Simulation summary

We ran DFT (r2SCAN) on the (100) surface of BaAg4Sb2 in P42/mnm (12.7 Å film) and found that its work function is 4.2 eV.

When the (001) surface of Sr3Au4Cu2 in C2/m (8.4 Å film) is calculated with DFT (PBEsol), the work function is 3.2 eV.